DFT results

compound; system; theory; remark; result
alpha-As2Se3; ruthenium substitutional on arsenic, 4e site, 3-fold Se coordination, ⟨d⟩ = 2.42 Å; DFT-HSE06; this charge state isn't settled; "shortest Ru–Se bond length, q = +1 2.31 Å; off-center displacement of Ru (charge state +1) 0.33 Å; shortest Ru–Se bond length, q = 0 2.33 Å; off-center displacement of Ru (charge state 0) 0.32 Å; shortest Ru–Se bond length, q = -1 2.39 Å; off-center displacement of Ru (charge state -1) 0.47 Å"
sphalerite ZnSe; ruthenium substitutional on zinc; DFT-HSE06; -; "shortest Ru–Se bond length, q = +2 2.36 Å; off-center displacement of Ru (charge state +2) 0.07 Å; shortest Ru–Se bond length, q = +1 2.40 Å; off-center displacement of Ru (charge state +1) 0.09 Å; shortest Ru–Se bond length, q = 0 2.42 Å; off-center displacement of Ru (charge state 0) 0.01 Å"